Crystal; Space group; Functional; Remark; Mixing energy relative to ZnN2F2 and CdN2F2 in the C2/m structure [meV atom⁻¹]
ZnCdN4F4; C2/m; DFT (LDA); doubtful: it includes the strain energy of another functional's geometry; 7.690